GeSc2S4 in C2/m by DFT-r2SCAN -> mean distance between the scandium site and the 6 closest atoms 2.601 Å
LaScO3 in P2/c by DFT-PBEsol -> mean distance between the scandium site and the 6 closest atoms 2.157 Å
Ga₂Sc₃N₅ in C2/m by DFT-HSE06 -> mean distance between the scandium site and the 6 closest atoms 2.218 Å
ScSb₃S₃Te₃ in Pm by r2SCAN+D3(BJ) -> mean distance between the scandium site and the 6 closest atoms 2.792 Å